hydroxylated monoclinic ZrO2(-111), with 4.5 bridging OH per nm², surface Zr atom (bonded to 8 O; 1.6 Å below the adsorbate-free surface's top heavy atom) beside reacted acetylacetone (enol) (split into C5H7O2 (on Zr) and H (on O)), coverage 0.75 per nm² / PBEsol ΔSCF on r2SCAN+rVV10 geometries (remark: its lab check passed, but had no case like this; other products may be lower; less sure for a transition metal in a compound) / Zr 3d5/2 core-level shift with respect to the substrate line: 0.30 eV
gaseous tetraethoxozirconium (Zr(OEt)4), Zr atom (bonded to 4 O), molecule in vacuo / HSE06 ΔSCF on r2SCAN+rVV10 geometries (remark: its lab check passed, but lacked some of these elements; less sure for a transition metal in a compound) / Zr 3d5/2 BE shift from Zr with 4 bonded Cl neighbors in ZrCl<sub>4</sub> vapor: -2.57 eV
H_fcc/Ru(0001) at θ_H = 1, Zr atom (bonded to 4 N, and to 3 Ru of the surface) of intact adsorbed Zr(NMe2)4, 0.99 nm⁻² coverage / PBEsol ΔSCF on r2SCAN+rVV10 geometries (remark: not checked against measurements; partly dissociated, with a bond stretched by over 18%; a bond of the surface opens; less sure for a transition metal in a compound) / core-level Zr 3d5/2 binding-energy shift (relative to Zr bonded to 4 N in gaseous Zr(NMe2)4, after adding the adsorbate-free surface's work function): 0.16 eV
amorphous SiO2 with 4.1 Si-CH3 per nm², Zr atom (in a molecule with no bond to the surface; bonded to 4 N) of intact adsorbed Zr(NMe2)4, coverage 0.69 per nm² / PBEsol ΔSCF on r2SCAN+rVV10 geometries (remark: not checked against measurements; one small patch, and a learned potential made the glass; less sure for a transition metal in a compound) / core-level Zr 3d5/2 binding-energy shift (relative to Zr bonded to 4 N in gaseous Zr(NMe2)4): -0.70 eV
a-InGaZnO<sub>4</sub> functionalized with OH at 6.9 groups/nm², Zr atom (in Cl2HOZr; bonded to O and 2 Cl, and to 2 O of the surface) of the adsorbed product of the step O-ZrCl3* + H2O → O-ZrCl2(OH)* + HCl (earlier: ZrCl4 binds at O-H and loses Cl as HCl), 0.86 nm⁻² coverage / PBEsol ΔSCF on r2SCAN+rVV10 geometries (remark: not checked against measurements; one small patch, and a learned potential made the glass; the surface is metastable, as it has a lower form; the product may have lower forms; less sure for a transition metal in a compound) / Zr 3d5/2 BE shift from Zr with 4 bonded Cl neighbors in ZrCl<sub>4</sub> vapor: -3.05 eV
hydroxylated α-Al2O3(0001), with 15.3 bridging OH per nm², Zr atom (bonded to 4 N, and to O of the surface) of intact adsorbed Zr(NEtMe)4, coverage 0.73 per nm² / r2SCAN ΔSCF on r2SCAN+rVV10 geometries (remark: not checked against measurements; less sure for a transition metal in a compound) / core-level Zr 3d5/2 binding-energy shift (relative to Zr bonded to 4 N in gaseous Zr(NEtMe)4): -0.36 eV / initial-state part of the Zr 3d5/2 shift (relative to Zr bonded to 4 N in gaseous Zr(NEtMe)4): 0.41 eV / final-state (screening) part of the Zr 3d5/2 shift (relative to Zr bonded to 4 N in gaseous Zr(NEtMe)4): -0.77 eV
HfO<sub>2</sub>(-111) (monoclinic, hydroxylated, 2.3 terminal OH nm⁻² + 2.3 bridging OH nm⁻²), Zr atom (bonded to 3 N and 5 C) of intact adsorbed ZrCp(NMe2)3, 0.76 nm⁻² coverage / PBEsol ΔSCF on r2SCAN+rVV10 geometries (remark: not checked against measurements; less sure for a transition metal in a compound) / core-level Zr 3d5/2 binding-energy shift (relative to Zr bonded to 3 N and 5 C in gaseous ZrCp(NMe2)3): 0.69 eV
clean TiN(100), Zr atom (bonded to 4 Cl, and to N of the surface) of intact adsorbed ZrCl4, 0.86 nm⁻² coverage / PBEsol ΔSCF on r2SCAN+rVV10 geometries (remark: not checked against measurements; less sure for a transition metal in a compound) / Zr 3d5/2 BE shift from Zr with 4 bonded Cl neighbors in ZrCl<sub>4</sub> vapor (WF of the adsorbate-free surface added): -5.77 eV
clean Cu(111), Zr atom (bonded to 4 Br, and to 3 Cu of the surface) of intact adsorbed ZrBr4, 1.14 nm⁻² coverage / PBEsol ΔSCF on r2SCAN+rVV10 geometries (remark: not checked against measurements; less sure for a transition metal in a compound) / Zr 3d5/2 BE shift from Zr with 4 bonded Br neighbors in ZrBr<sub>4</sub> vapor (WF of the adsorbate-free surface added): -3.21 eV
adsorbate-free (111) surface of CoSi<sub>2</sub> with Si/Co/Si as its top three atomic layers, Zr atom (bonded to 3 N and 5 C) of intact adsorbed ZrCp(NMe2)3, 0.91 nm⁻² coverage / PBEsol ΔSCF on r2SCAN+rVV10 geometries (remark: not checked against measurements; less sure for a transition metal in a compound) / core-level Zr 3d5/2 binding-energy shift (relative to Zr bonded to 3 N and 5 C in gaseous ZrCp(NMe2)3, after adding the adsorbate-free surface's work function): 0.88 eV
β-Si<sub>3</sub>N<sub>4</sub>(0001) surface with 6.0 NH<sub>2</sub> and 6.0 NH groups per nm², Zr atom (bonded to 4 Cl, and to N of the surface) of intact adsorbed ZrCl4, 0.67 nm⁻² coverage / r2SCAN ΔSCF on r2SCAN+rVV10 geometries (remark: not checked against measurements; less sure, as electrons probably drifted into a level that the hole pulls down; less sure for a transition metal in a compound) / Zr 3d5/2 BE shift from Zr with 4 bonded Cl neighbors in ZrCl<sub>4</sub> vapor: -2.66 eV / final-state contribution to the Zr 3d5/2 core-level shift relative to Zr bonded to 4 Cl in gas-phase ZrCl<sub>4</sub>: -1.26 eV
Si(100)-(2×1), with one OH and one H on each dimer, and every OH on the same side of the row, Zr atom (in C8H25N4Zr; bonded to 4 N, and to O of the surface) of reacted Zr(NMe2)4 (turned into C8H25N4Zr (with H from the slab, on O)), coverage 0.85 per nm² / PBEsol ΔSCF on r2SCAN+rVV10 geometries (remark: not checked against measurements; other products may be lower; less sure, as electrons probably drifted into a level that the hole pulls down; less sure for a transition metal in a compound) / core-level Zr 3d5/2 binding-energy shift (relative to Zr bonded to 4 N in gaseous Zr(NMe2)4): -0.17 eV